DFT results

Formula	Space group	System	Method	Formation energy [eV/atom]	experiment
tetragonal Ti₂Bi	I4/mmm	spin-unpolarized	r2SCAN+rVV10	-0.2	-
YRh2Si	P63/mmc	-	r2SCAN	-1.1	-
Sc6HO	P-31c	-	revTPSS	-0.9	-
orthorhombic TiCr₃Mn₂B₄	Amm2	-	r2SCAN	-0.4	-
orthorhombic FeIr₂	Immm	-	r2SCAN	0.0	-
rhombohedral Ho₆SbO₁₂	R-3	-	r2SCAN	-3.4	-
tetragonal KMgSb	P4/nmm	-	r2SCAN	-0.8	-
orthorhombic KSr₂BiO₅	Immm	-	r2SCAN	-2.1	-
hexagonal SrPtCd₄	P-6m2	-	r2SCAN	-0.4	-
monoclinic MgCr₂S₄	C2/m	-	r2SCAN	-1.2	-
monoclinic Sn₂P₂Se₆	P2₁/c	-	r2SCAN+rVV10	-0.3	-
α-AuSe	-	-	rev-vdW-DF2	-0.1	AuSe (β, C2/m): formation enthalpy = -3.9 kJ/mol (298 K)
1:2 ordered perovskite Ba₃MgNb₂O₉	-	-	r2SCAN	-3.2	-
tetragonal ScZrN₂	P4/mmm	-	r2SCAN	-2.1	-
orthorhombic SrMgF₄	Cmc2₁	-	r2SCAN+rVV10	-4.1	-
Y2ScN3	P-3m1	-	r2SCAN	-2.0	-